formula, symmetry, system, functional, remark, result
amorphous In-Ga-O with In:Ga = 1:1, -, "O atom (bonded to 3 In and 1 Ga; 3.92 Å from the defect) at interstitial H (charge +1; as a hydroxyl; nearest metals Ga at 2.5 Å, Ga at 2.7 Å, In at 2.7 Å, In at 2.7 Å and Ga at 2.8 Å)", r²SCAN, such values missed their lab check; a learned potential made the glass, ¹⁷O QCC (C_Q) -3.75 MHz; EFG asymmetry parameter η 0.33
clean (110) surface of RuAl, -, "C atom (bonded to 3 F and C; one of 2 alike) of intact adsorbed hexafluoroacetylacetone (enol), adsorbed at a surface density of 1.00 × 10¹⁴ per cm²", r2SCAN+rVV10, -, smallest bonded C–F distance 1.34 angstrom; max. C-F bond distance 1.36 angstrom; bond length d(C-C) 1.51 angstrom; Δz above the uppermost heavy atom of the adsorbate-free surface 3.2 angstrom
amorphous InGaZnO4 (cooled at 3 K/ps), -, "Ga atom (bonded to 6 O; 3.91 Å from the defect) at an O vacancy (charge +2; the missing O was bonded to 1 In, 1 Ga and 1 Zn; nearest metals Ga at 2.2 Å, In at 2.3 Å, Zn at 2.3 Å, Zn at 2.7 Å and Zn at 3.2 Å)", r²SCAN, such values missed their lab check; a learned potential made the glass, ⁷¹Ga quadrupolar coupling constant C_Q 8.9 MHz; EFG asymmetry parameter η 0.75
C-type yttria, -, Cu_i, r2SCAN with HSE06 band edges, a lower state may be missing; less sure for a partly filled d or f shell; the carriers may be the host's own; the host's gap may be too narrow, (+2/+1) defect level above the top of the valence band 1.33 eV; (+2/+1) defect level below the bottom of the conduction band 4.32 eV
MgAl2, "I41/amd, no. 141", -, RPBE + Boltzmann transport, the same calculation in r2SCAN missed its lab check, electron-phonon resistivity at 673 K along [100] 15.1 μΩ·cm; phonon-limited electrical resistivity along c at 673 K 17.2 μΩ·cm; direction-averaged phonon-limited resistivity at 673 K 15.7 μΩ·cm
Mo(cyclo[CCHCHCHCH]) adsorbed on Mo(110), -, -, rev-vdW-DF2, -, net Bader charge of the adsorbate -0.98 e; change in work function due to adsorption of one adsorbate per 1.12 nm² -0.62 eV; maximum harmonic vibrational wavenumber of the adsorbate 3072 cm^-1
molybdenum phosphide, "P-6m2, no. 187", "freestanding 1.68 nm thick membrane with (10-10) surface orientation, made, 12-atomic-layer slab, asymmetrically terminated, topmost layer P", PBEsol on rescaled r2SCAN geometries, not checked against measurements, E − E_bulk per atom at 0 K 0.256 eV/atom; excess energy normalized by the nominal surface area at 0 K 2.43 J/m^2
W monomer on Ru(0001) with a quarter of the first-layer atoms replaced by Sn, -, -, r2SCAN+rVV10, not checked against measurements; the slab's magnetism may be an artefact; the added element's arrangement is assumed, minimum activation energy for surface diffusion by hopping 1.970 eV; Ea for exchange with a surface atom 1.985 eV
the gas-phase dissociative electron attachment e⁻ + RhF2(OH) → RhF(OH)⁻ + F, -, -, r2SCAN-D4//ωB97X-D3(BJ), not checked against measurements, thermodynamic energy threshold E_thr at 0 K 1.30 eV
CuAu-ordered GaAlAs2, "P-4m2, no. 115", "Ag_Ga, ordered phase of the alloy", DD-RSH-CAM, less sure for a partly filled d or f shell; a charge may not be stable, (+1/0) defect level above the top of the valence band 0.09 eV; (+1/0) defect level below the bottom of the conduction band 1.94 eV
Cu(111) (clean surface), -, "reaction PhCOOH → C7H5O2* + H* (by O-H scission; PhCOOH = benzoic acid), surface cell area 0.88 nm², p = 10 Pa", transition-state theory on optB88-vdW//r2SCAN+rVV10, r2SCAN+rVV10 missed its lab check on sticking probabilities, "Arrhenius Ea of the reaction from the adsorbed state at 250 °C 0.65 eV; common logarithm of the forward reaction rate coefficient (per second, from the adsorbed state) at 250 °C 6.4; log10 of the reverse rate constant in s⁻¹ at 250 °C 5.2; log10 of the fraction of impinging molecules that react at 250 °C -3.5"
formation of Al(CH3CH(CH2)CH3)2* and Me-amd* from Al(CH3CH(CH2)CH3)2(Me-amd)* on an Al3Sc(111) slab terminated by aluminum and scandium, -, "Me-amd: N,N'-dimethylacetamidinate", harmonic transition-state theory on r2SCAN+rVV10//rev-vdW-DF2, the same calculation in rev-vdW-DF2 missed its lab check on barriers, log10(kf/s⁻¹) at 200 °C 10.4; log10(kf/s⁻¹) at 300 °C 10.8; log10(kf/s⁻¹) at 400 °C 11.1; base-10 logarithm of the per-site reverse rate constant in s⁻¹ at 300 °C and unit coverages 6.0; reactive sticking coefficient at 300 °C (log10) 0.0
amorphous In-Ga-Zn-O (In:Ga:Zn = 2:1:2), -, "O atom (bonded to 1 In and 2 Zn; to 1 In and 3 Zn without the defect; 2.87 Å from the defect) at interstitial H (charge -1; as H on metal; nearest metals Zn at 1.6 Å, In at 2.1 Å, Zn at 2.5 Å, Ga at 2.5 Å and Zn at 3.2 Å)", LAK on r2SCAN geometries, "such values missed their lab check; a learned potential made the glass; usually not the lowest form at this charge; includes a lasting rearrangement of the glass; the sign means little, as η is near 1", ¹⁷O QCC (C_Q) -2.63 MHz
SiO2 on Si(001), -, added P atom (bonded to 3 O at 1.61 to 1.65 Å; 3.1 Å into the amorphous SiO2 from the interface) at a Si dangling bond (backed by three O) with P in place of the Si (charge 0; 3.1 Å into the amorphous SiO2 from the interface) in a stack, PBEsol ΔSCF on HSE06 geometries, atoms' shifts narrowly missed their lab check; one small model of the interface, "P 2p3/2 peak position in binding energy (zero at the Si VBM, one-point experimental calibration) 132.99 eV"
disordered RuO2 on Ru(0001) with an OH density of 3.8 nm⁻² (ruthenium native-oxide model), -, "full inhibitor layer of butanethiol (bound by BuSH + OH* → C4H9S* + H2O), 1.57 nm² slab cell, inhibitor loading 3.8 molecules/nm²", r2SCAN+rVV10, its electronic state is in doubt; one patch of a glass that a learned potential made; sensitive to the site, "maximum opening diameter after the weakest-bound molecule is lost 3.0 angstrom; fractional coverage based on van der Waals radii 0.94; largest opening diameter 1.3 angstrom; mean thickness of the molecular layer, from the surface to each molecule's top atom 4.7 angstrom"
Y5Ru2, "C2/c, no. 15", "r²SCAN geometry, b < c < a setting", GGA-PBEsol, -, average Fermi velocity 2.17 ×10⁵ m/s